FeMnNi<sub>2</sub> [R3m] by r2SCAN (remark: doubtful) -> bulk modulus B 165 GPa
Hf<sub>5</sub>Sn<sub>4</sub> [P6<sub>3</sub>/mcm], neutral hafnium vacancy (7-fold site), 36-atom simulation cell, Hf-rich chemical potentials by r2SCAN+SOC (remark: doubtful: it includes the strain energy of another functional's geometry) -> energy of formation 1.87 eV
CHf<sub>2</sub>N<sub>2</sub>Nb [I4mm], zirconium incorporated on the hafnium sublattice (next to 4 C and 2 N), 1/10 substitution by r2SCAN -> substitution energy 0.09 eV
Ge<sub>2</sub>O<sub>8</sub>SiSn [Cmmm], neutral germanium vacancy, 24-atom simulation cell by AM05 -> calculated largest energy gap near the Fermi level 1.916 eV, calculated HOMO-LUMO gap 0.000 eV
CuHfP2 [P4/nmm], (100) surface, 10.6 Å film by r2SCAN -> work function φ 4.75 eV
Ag<sub>4</sub>Lu [I4/m], (100) surface, 9.9 Å thick by BEEF-vdW -> work function φ 4.26 eV
rock salt PSc [Fm-3m], selenium incorporated on the phosphorus sublattice, 1/27 substitution by LDA (remark: doubtful: it includes the strain energy of another functional's geometry) -> substitution energy -0.98 eV
AgAl6 [R-3m], Cd substituting for Ag, 1 in 4 by SOGGA -> substitution energy 0.48 eV
In3AlN3P [P3m1], (11-20) surface, 8.9 Å film by r2SCAN -> ionisation energy 4.84 eV
Cd2GeAs4 [Pnma], Mo substituting for Cd, 1 in 8 by PBEsol (remark: doubtful: the moment doesn't fit the electron count, so bands are partly filled on this k-mesh) -> total spin magnetic moment of the cell 0.886 μ_B, largest on-site spin moment 0.428 μ_B
CaSb<sub>2</sub> [Fddd] by rev-vdW-DF2 (remark: doubtful) -> density of states within about 0.4 eV of the Fermi energy 0.307 states/eV per atom
BaO<sub>6</sub>Ru<sub>2</sub> [Pbam], (010) surface, 10.1 Å thick by HSE06 -> work function φ 5.94 eV
AuI<sub>7</sub>Pb<sub>2</sub> [P-1] by HSE06 -> calculated minimum direct band gap 1.807 eV
MnTe<sub>6</sub>Ti<sub>2</sub>, chlorine incorporated on the tellurium sublattice (next to 2 Mn and 1 Ti) in a sheet, 1/18 substitution by r2SCAN -> unit cell dimension a 3.811 angstrom, lattice parameter b 19.64 angstrom, thickness t measured between outermost atomic centres 3.463 angstrom, average bond length at the dopant site (3 nearest neighbors) 2.614 angstrom, relative change in area per atom -0.593 %
Mo<sub>2</sub>Pt<sub>5</sub>Rh<sub>2</sub> [C2/m], (001) surface, 15.6 Å thick by HSE12s -> work function φ 4.96 eV
Co<sub>3</sub>Ni<sub>2</sub>Pt<sub>3</sub> [Immm], (010) surface, 9.3 Å thick by r2SCAN -> net magnetization 1.12 μB per atom